With the study of doping limits (r2SCAN+rVV10, against HSE06's band edges), we obtain for monoclinic Mg2HgSe3 [#9] a n-type doping limit below the conduction-band bottom of -0.06 eV, a p-type doping limit above the valence-band top of 0.32 eV and a higher doping limit of 0.32 eV.

With PBEsol, we obtain for cubic NaRh4As12 [#204] a volume of 18 Å³ per atom.